According to PET-OMat-S (machine-learned potential), orthorhombic In$_3$GaN$_4$ in Amm2, orthorhombic has a Voigt–Reuss–Hill shear modulus of 63.62 GPa, an aggregate Young's modulus Y (VRH) of 163.4 GPa, a VRH Poisson's ratio of 0.284, a calculated Vickers hardness (empirical relation) of 9.606 GPa, a polycrystalline longitudinal sound velocity of 5.693 km s⁻¹ and a polycrystalline transverse sound velocity of 3.124 km s⁻¹. At the TPSS level, trigonal TlGaSeTe in P3m1, trigonal shows a calculated band-gap energy of 0.0 eV. According to EAM (force field), rhombohedral PtAu in R-3m, rhombohedral has a cell volume per atom of 16 A^3/atom. At the SevenNet-0 (machine-learned potential) level, cubic HfRu$_5$ in F-43m, cubic shows a cell volume per atom of 15 A^3/atom.